Simulation summary

compound & symmetry & case & functional & result \\
\hline
Ba3TaNbTiO9 & P3m1 & - & SG4 & density of states within about 0.4 eV of the Fermi level 0.233 states/eV per atom; energy of mixing from Ba3Ta2TiO9 and Ba3Nb2TiO9 in the P-3m1 structure -2.425 meV/atom \\
tetragonal PtPd₃ & #139 & - & PBEsol & density of states within about 0.4 eV of the Fermi level 1.653 states/eV per atom \\
TiCu4Al & Cmmm & - & LAK & density of states within about 0.4 eV of the Fermi level 0.289 states/eV per atom \\
Zr2PtNi3Si4 & P-4m2 & neutral Zr-on-Si antisite (site 2 of 3), 40-atom cell & r²SCAN+rVV10 & density of states within about 0.4 eV of the Fermi level 0.467 states/eV per atom \\